At the optB86b-vdW level, a 5-layer stack of H-MoTe2 in AbA BcB CaC BcB AbA stacking (sites labeled bottom to top, uppercase for anions and lowercase for cations) (remark: not checked against measurements) shows a lattice constant (fixed at the monolayer value) of 3.518 angstrom, a potential step (top vacuum minus bottom vacuum) of 0.0 mV and a 2D polarization P_z (+z upward, normal to the layers) of 0.000 pC/m.

According to r2SCAN, an In atom (neighbours O at 2.08, 2.11, 2.12, 2.16 and 2.16 Å; nearest metal Ga at 3.10 Å; 5.75 Å from the defect) at an O vacancy holding one H (charge 0; as H on metal; the missing O was bonded to 1 In, 1 Ga and 1 Zn; nearest metals In at 1.9 Å, Ga at 1.9 Å, Zn at 2.3 Å, Ga at 3.5 Å and Ga at 3.7 Å) in non-crystalline In–Ga–Zn oxide with [In]:[Ga]:[Zn] = 1:4:1 (remark: not checked against measurements; a learned potential made the glass; it may ionize in a larger cell; this method's Ga and In couplings were 30 to 70% too small in two measured radicals; the isotropic part lacks core polarization; this form is never the stable one in HSE06) has a ¹¹⁵In Fermi contact hyperfine coupling of 339 MHz, a principal value of A(¹¹⁵In) with the smallest magnitude of 336 MHz, a ¹¹⁵In HFCC (intermediate-magnitude principal component) of 336 MHz and a principal ¹¹⁵In hyperfine coupling constant of greatest magnitude of 345 MHz.

At the level of a mean-field microkinetic model on r²SCAN+rVV10//rev-vdW-DF2 (worse than guessing on published processes), thermal ALD of TaN on N-terminated ε-TaN(10-11) from Ta(N(CH3)2)5, then N2H4 (doses: 10 Pa for 2 s then 100 Pa for 10 s, with 5 s purges) (remark: this model missed its lab check; the model lacks some of a nitride's states, so a lack of growth may be false; the model has no sink for the precursor's carbon, so any that stays limits growth; no growth of TaN, with solid C favoured; that may be false, as this functional puts deposition too far uphill) shows a net N GPC at 200 °C of 0.011 atoms/nm², a net Ta GPC at 200 °C of 0.00 atoms/nm², a net N GPC at 300 °C of 0.0080 atoms/nm², a net Ta GPC at 300 °C of 0.0052 atoms/nm², a net N GPC at 400 °C of 0.019 atoms/nm² and a net Ta GPC at 400 °C of 0.013 atoms/nm².

According to PBE0-D3(BJ)/SMD//B3LYP-D4, NH₃-assisted hydrolysis of the Ge-H bond in GeH₂(SiH₃)-H, a SiGe cluster model, in water (3 additional explicit water molecules, 1 M etchant, direct pathway without adduct formation) (remark: this method missed its lab check; the change with temperature is unreliable; ωB97M-V's barriers for Ge and SiGe are far above those from measured etch rates) has a log10 k (Eyring, per bond, k in s⁻¹, 80 °C, 1 M etchant) of -8.6.

According to rev-vdW-DF2, the reaction Al(C₂H₅)₃Cl* + NiCl* → Al(C₂H₅)₂Cl* + Ni(C₂H₅)Cl* on the Al-terminated NiAl(100) surface (remark: this method missed its lab check; the saddle is only one stage's, and another may be higher; DFT didn't follow the whole path) has an activation barrier from reactants adsorbed at infinite separation of 0.55 eV.

At the r²SCAN+rVV10 on rev-vdW-DF2 geometries level, an ordered monolayer of the amine C10H6F17N (R-NH2 → RNH2*, R = 1H,1H,2H,2H-perfluorodecyl) on bare tetragonal SrTiO3(001), SrO-ended (remark: not checked against measurements; a small difference, which magnifies errors) shows an incremental reaction energy per added molecule (1.65 → 2.20 nm⁻², negative if exothermic) of -1.3 eV and an incremental reaction energy per added molecule (2.20 → 3.30 nm⁻², negative if exothermic) of -1.4 eV.

According to optB88-vdW//rev-vdW-DF2, the Ir(211) surface step CH₃OH(a) → CH₃O(a) + H(a) (1.6 MeCp/nm² preadsorbed) (1.82 nm² of surface per periodic cell) (remark: the same calculation in rev-vdW-DF2 missed its lab check on clean surfaces' barriers; the clean surface's cell may differ in width) has a coverage-induced shift of the transition-state energy from its clean-surface value, both relative to the gas phase of -0.01 eV.

According to r²SCAN-D4/SMD//B3LYP-D4, the aqueous cleavage of the Al-N bond of Al(OH)F(H2O)-NHAl(OH)2(H2O) (a cluster model of AlN) by HF2⁻ (3 further explicit waters, etchant at 1 mol/L, a path on which the metal first binds the new group) (remark: this method missed its lab check; rough, as its top isn't a saddle; the metal has fewer neighbors than in many solids, so may react far more easily than its film; the metal may hold too few waters; ωB97M-V's barriers on metals are below measured ones; forms with a further bridge, which can be much lower, were left out) has a ΔG‡ at 25 °C (maximum rise in G from the reactants or any prior minimum) of 39.3 kJ/mol and a log10 k (Eyring, per bond, k in s⁻¹, 25 °C, 1 M etchant) of 5.9.